{"formula": "Ga4C3", "sg": "R-3m", "case": "(11-20) surface, 6.7 Å film", "xc": "DFT-PBE", "electron affinity (EA) [eV]": 3.2}
{"formula": "(001) RbFeS₂ surface", "sg": "C2/c, #15", "case": "4.8 Å film", "xc": "DFT-PBEsol", "electron affinity (EA) [eV]": 4.4}
{"formula": "(112̄0) In₃PAsSb surface", "sg": "P3m1, #156", "case": "4.4 Å film", "xc": "PBE+D3(BJ)", "electron affinity (EA) [eV]": 3.5}
{"formula": "sellaite (MgF₂)", "case": "(101) face, 5.2 Å film", "xc": "DFT-PBE", "electron affinity (EA) [eV]": 2.5}
{"formula": "(001) K₃SbS₄ surface", "sg": "I4̄3m, #217", "case": "7.7 Å film", "xc": "DFT-PBEsol", "electron affinity (EA) [eV]": 3.6}
{"formula": "(112̄0) CuPt-ordered GaInAs₂ surface", "case": "6.2 Å film", "xc": "DFT-r2SCAN", "electron affinity (EA) [eV]": 4.6}
{"formula": "Sb₂SeTe₂", "sg": "R3m, #160", "case": "2D form, 2 layers", "xc": "r2SCAN+D4", "remark": "doubtful", "electron affinity (EA) [eV]": 4.1}
{"formula": "(100) BaFe₂OS₂ surface", "sg": "Pmmn, #59", "case": "3.8 Å film", "xc": "DFT-PBEsol", "electron affinity (EA) [eV]": 4.1}
{"formula": "(100) InAlN₂ surface", "sg": "Pna2₁, #33", "case": "8.6 Å film", "xc": "DFT-PBE", "electron affinity (EA) [eV]": 4.3}
{"formula": "W₂MoS₃Se₃", "sg": "Cm, #8", "case": "2D form, 2 layers", "xc": "HSE06@PBE", "remark": "doubtful", "electron affinity (EA) [eV]": 3.3}
{"formula": "(112̄0) ScCdInO₄ surface", "sg": "R3m, #160", "case": "3.4 Å film", "xc": "DFT-PBE", "electron affinity (EA) [eV]": 3.6}
{"formula": "(112̄0) Al₄P₃Sb surface", "sg": "R3m, #160", "case": "4.0 Å film", "xc": "DFT-PBEsol", "electron affinity (EA) [eV]": 3.8}
{"formula": "In₃GaTe₂Se₂", "sg": "Cm, #8", "case": "2D form, 1 layer", "xc": "PBE+D3", "remark": "doubtful", "electron affinity (EA) [eV]": 4.4}
{"formula": "(010) Mg₂CdO₃ surface", "sg": "Immm, #71", "case": "8.9 Å film", "xc": "DFT-PBE", "electron affinity (EA) [eV]": 3.1}
{"formula": "(001) HfTiO₄ surface", "sg": "P2/c, #13", "case": "10.1 Å film", "xc": "HSEsol", "electron affinity (EA) [eV]": 3.4}
{"formula": "(112̄0) InAlPSb surface", "sg": "P3m1, #156", "case": "4.3 Å film", "xc": "HSEsol", "electron affinity (EA) [eV]": 3.5}
{"formula": "rutile HfO2", "sg": "P42/mnm", "case": "(001) surface, 8.0 Å film", "xc": "DFT-r2SCAN", "electron affinity (EA) [eV]": 1.6, "experimental value": "HfO2 (phase not stated): electron affinity = 2.5 eV"}
{"formula": "(110) zinc-blende TlBi surface", "case": "4.8 Å film", "xc": "PBEsol+D3", "electron affinity (EA) [eV]": 3.7}
{"formula": "(100) In₃PAs₂ surface", "sg": "C2, #5", "case": "6.3 Å film", "xc": "DFT (LDA)", "electron affinity (EA) [eV]": 4.9}
{"formula": "(110) zinc-blende GaN surface", "sg": "F4̄3m, #216", "case": "11.3 Å film", "xc": "WC", "electron affinity (EA) [eV]": 4.4, "experimental value": "GaN (wurtzite, P63mc): electron affinity = 4.1 eV (298 K)"}
{"formula": "wurtzite AlN", "sg": "P63mc", "case": "(10-10) surface, 16.3 Å film", "xc": "BLYP", "electron affinity (EA) [eV]": 2.3, "experimental value": "AlN (P63mc): electron affinity = 1.9 eV"}
{"formula": "diamond cubic Si", "sg": "Fd-3m", "case": "(111) surface, 9.4 Å film, hydrogen-capped", "xc": "DFT-HSE06", "electron affinity (EA) [eV]": 3.5}
{"formula": "GeSb2STe3", "sg": "R3m", "case": "sheet, 1 layer", "xc": "r2SCAN+rVV10", "remark": "doubtful", "electron affinity (EA) [eV]": 4.0}
{"formula": "(010) ScIn₂Cu₃O₆ surface", "sg": "C2/m, #12", "case": "9.8 Å film", "xc": "DFT-PBEsol", "electron affinity (EA) [eV]": 3.8}